Simulation summary

ScGe<sub>2</sub> (Cmcm, orthorhombic), without spin polarization | DFT-r2SCAN | energy of formation: -0.6 eV/atom
AuP<sub>2</sub> (C2/c, monoclinic) | r2SCAN+rVV10 | energy of formation: -0.1 eV/atom
CaSn2Se4F2 (P-3m1) | DFT-r2SCAN | energy of formation: -1.7 eV/atom
VPdAu (Ama2, orthorhombic) | DFT-r2SCAN | energy of formation: -0.3 eV/atom
LiB<sub>2</sub>C<sub>5</sub>N (Imm2, orthorhombic) | DFT-r2SCAN | energy of formation: -0.4 eV/atom
Ga<sub>2</sub>Mo<sub>3</sub>O<sub>12</sub> (Pbcn, orthorhombic), without spin polarization | r2SCAN+U | energy of formation: -2.0 eV/atom
CaGaSb2 (C2/m) | DFT-r2SCAN | energy of formation: -0.6 eV/atom
Y5Si3C (P63/mcm) | r2SCAN+rVV10 | energy of formation: -0.7 eV/atom
Y<sub>6</sub>O<sub>8</sub>(O<sub>2</sub>) (P-3m1, trigonal) | DFT-r2SCAN | energy of formation: -3.5 eV/atom
LaCoHf2N4 (Cmcm) | DFT-r2SCAN | energy of formation: -1.5 eV/atom
monoclinic HfO5SnZr (P21/c) | r2SCAN+rVV10 | energy of formation: -3.2 eV/atom
ScIn3O6 (R-3) | DFT-r2SCAN | energy of formation: -2.3 eV/atom
MgTa<sub>2</sub>N<sub>4</sub> (P4<sub>1</sub>2<sub>1</sub>2, tetragonal) | DFT-r2SCAN | energy of formation: -1.3 eV/atom
GaZrO<sub>3</sub> (P2<sub>1</sub>/c, monoclinic), without spin polarization | DFT-r2SCAN | energy of formation: -2.9 eV/atom
MnO(OH)·H<sub>2</sub>O (P1, triclinic) | r2SCAN+U | energy of formation: -1.3 eV/atom; vs observed: Mn(OH)3 (phase not stated): formation enthalpy = -221 kcal/mol (298 K)
SrSi<sub>9</sub> (R-3m, rhombohedral) | DFT-r2SCAN | energy of formation: -0.1 eV/atom